Computed values

When TaNbWMo in Imm2 is calculated with TM, the density of states within about 0.4 eV of the Fermi level is 0.764 states/eV per atom.
We ran DFT-PBEsol on orthorhombic Ir$_{2}$Te$_{2}$Y$_{7}$ in Imm2 (+1.5% biaxial strain in the (010) plane) and found that its density of states within about 0.4 eV of the Fermi level is 0.821 states/eV per atom, its energy relative to the unstrained cell is 3.847 meV/atom and its mean in-plane stress, positive in tension is 1.641 GPa.
We ran PET-OMat-S (machine-learned potential) on monoclinic AlAs$_{5}$Ga$_{6}$N$_{2}$ in Cm (remark: without LO-TO splitting) and found that its highest zone-center phonon frequency is 631 cm⁻¹.
When hexagonal niobium disulphide in P6$_{3}$/mmc (-1% uniaxial strain along [11-20]) is calculated with HSE06+D3(BJ), the volume is 17 Å³ per atom.
When trigonal C$_{3}$HfMoSi in P3m1 is calculated with DFT (r2SCAN), the formation energy is 0.0 eV per atom.
We ran r2SCAN+SOC on rhombohedral CuLaLiPd in R3m and found that its formation energy is -0.4 eV per atom.
When rhombohedral Cl$_{6}$MnTi in R$\bar{3}$ (+3.38% shear strain between [11-20] and [0001]) is calculated with DD-RSH-CAM, the largest spin moment on one atom is 4.670 μB.
We ran BLYP on Ca2Cd3Cu2 in C2/m (-1.6% biaxial strain in the (001) plane) and found that its density of states within about 0.2 eV of the Fermi level is 0.441 states/eV per atom.